{"compound": "ErGaO3(11-20) surface", "space_group": "P63cm, hexagonal", "method": "r²SCAN", "remark": "4f levels left out", "IP [eV]": 6.24}